Computed values

| formula | system | functional | nearest-neighbour Ru–Ni spacing (minimum) [Å] | nearest-neighbour Ru–Al spacing (minimum) [Å] | Bader charge on the ruthenium solute [e] | dilation normal to the GB plane relative to the clean GB [Å] |
|---|---|---|---|---|---|---|
| Ru substituting for Al at the Σ7 (321)[-111] symmetric tilt grain boundary in CsCl-type NiAl | 3.26 solute atoms per nm² | DFT (r2SCAN) | 2.40 | 2.50 | -0.93 | -0.02 |